Simulation summary

Compound; Space group; Functional; Result
cubic GaLa3O; Pm-3m; SevenNet-l3i5 (machine-learned potential); "Voigt–Reuss–Hill shear modulus 18.51 GPa; Young's modulus (Voigt–Reuss–Hill average) 50.44 GPa; C11 90.67 GPa; C12 46.38 GPa; C44 16.42 GPa; polycrystalline Poisson's ratio ν (Hill average) 0.362"
tetragonal Ag2CoO2S2Sr2; I4/mmm; DFT-PBEsol; "ρ 6.158 g/cm^3; average nearest-neighbor distance 2.412 Å; unit-cell parameter a 3.907 Å; lattice constant c 19.29 Å; average nearest-neighbor distance at the 4-coordinate Ag site 2.668 Å"